Computed values

At the DD-RSH-CAM level, a Sr_Zr center in monoclinic ZrO2 (remark: this charge state isn't settled) shows a nearest-neighbour Sr–O distance, charge state -2 of 2.28 Å and a Sr dopant offset from the lattice site at q = -2 of 0.11 Å.